Calculated properties

Sc5AsTe5 (C2/m) / r2SCAN+rVV10 / cell volume per atom 26.0 Å³/atom
ZnGaAlSiN4 (Pc) / r2SCAN+rVV10 / cell volume per atom 10.5 Å³/atom
Er3BiMgSe3 (Pm-3m, no. 221) / r2SCAN+rVV10 / cell volume per atom 24.8 Å³/atom
Se2S (P2/c, no. 13) / r2SCAN / cell volume per atom 29.8 Å³/atom
HgCdZn (Fmmm, no. 69) / r2SCAN+rVV10 / cell volume per atom 19.7 Å³/atom
Cd2AuInTe4 (I-42m, no. 121) / r2SCAN+rVV10 / cell volume per atom 33.7 Å³/atom
Zn12GaAl3Sb8Te10 (P1, no. 1) / r2SCAN / cell volume per atom 29.6 Å³/atom
SrGd3Ti4O12 (Pm, no. 6) / r2SCAN / cell volume per atom 11.8 Å³/atom